ordered Sc0.5In0.25Al0.25N (space group No. 10); PBEsol; G_H: 131.5 GPa; Hill Young's modulus E_H: 327.0 GPa; ν_H: 0.243; polycrystalline longitudinal sound velocity: 8.392 km s⁻¹; transverse acoustic velocity v_T in polycrystalline form: 4.887 km s⁻¹
AlSiO3 (space group No. 162); PET-MAD-S 1.6 (machine-learned potential); G_H: 91.88 GPa; Hill Young's modulus E_H: 231.6 GPa; c11: 372.8 GPa; c12: 97.47 GPa; c13: 71.41 GPa; c33: 254.6 GPa
Na3Fr2I2Br3 (space group No. 12); PET-MAD-S 1.6 (machine-learned potential); G_H: 5.82 GPa; Hill Young's modulus E_H: 15.33 GPa; ν_H: 0.316; polycrystalline longitudinal sound velocity: 2.259 km s⁻¹; transverse acoustic velocity v_T in polycrystalline form: 1.172 km s⁻¹; elastic-constant Debye temperature T_D: 114.7 K
WTa (space group No. 67); PET-OMAD-S (machine-learned potential); G_H: 68.91 GPa; Hill Young's modulus E_H: 187.9 GPa; ν_H: 0.363; polycrystalline longitudinal sound velocity: 4.191 km s⁻¹; transverse acoustic velocity v_T in polycrystalline form: 1.944 km s⁻¹; elastic-constant Debye temperature T_D: 255.5 K
In3TlK2Br6 (space group No. 5); PET-OMat-S (machine-learned potential); G_H: 6.28 GPa; Hill Young's modulus E_H: 16.55 GPa; largest normal-mode wavenumber at the simulation cell's Brillouin-zone center: 112.1 cm⁻¹; ΔH_mix relative to KTl2Br3 (Immm) and KIn2Br3 (Immm): 0.029 meV/atom; ν_H: 0.318; polycrystalline longitudinal sound velocity: 2.415 km s⁻¹
Ga5P3As2 (space group Imm2); PET-OMAD-S (machine-learned potential); G_H: 41.68 GPa; Hill Young's modulus E_H: 104.8 GPa; ν_H: 0.257; empirically estimated Vickers hardness: 6.294 GPa; polycrystalline longitudinal sound velocity: 5.230 km s⁻¹; transverse acoustic velocity v_T in polycrystalline form: 2.992 km s⁻¹
ZnBe4S5 (space group No. 160); SevenNet-l3i5+D3(BJ) (machine-learned potential); G_H: 44.90 GPa; Hill Young's modulus E_H: 115.6 GPa; c11: 156.5 GPa; c12: 56.93 GPa; c13: 51.78 GPa; c33: 185.0 GPa
BeMg6Se3Te4 (space group No. 160); PBEsol; G_H: 14.02 GPa; Hill Young's modulus E_H: 37.90 GPa; c11: 64.05 GPa; c12: 31.02 GPa; c13: 29.08 GPa
ScZr2Zn6 (space group P6/mmm); PET-OMat-S (machine-learned potential); G_H: 55.42 GPa; Hill Young's modulus E_H: 138.7 GPa; c11: 190.7 GPa; c12: 54.54 GPa; c13: 57.19 GPa; c33: 130.7 GPa
ordered InP0.8As0.2 (space group No. 160); PBEsol; G_H: 31.04 GPa; Hill Young's modulus E_H: 80.22 GPa; c11: 112.5 GPa; c12: 43.55 GPa; c13: 36.66 GPa
ordered In0.5Al0.5P0.75Sb0.25 (space group No. 38); PET-OMat-S (machine-learned potential); G_H: 32.13 GPa; Hill Young's modulus E_H: 81.74 GPa; ν_H: 0.272; empirically estimated Vickers hardness: 4.852 GPa; polycrystalline longitudinal sound velocity: 5.045 km s⁻¹; transverse acoustic velocity v_T in polycrystalline form: 2.823 km s⁻¹
Al3GaN3P (space group No. 38); PET-OMat-S (machine-learned potential); G_H: 77.32 GPa; Hill Young's modulus E_H: 195.6 GPa; ν_H: 0.265; empirically estimated Vickers hardness: 11.68 GPa; polycrystalline longitudinal sound velocity: 8.229 km s⁻¹; transverse acoustic velocity v_T in polycrystalline form: 4.656 km s⁻¹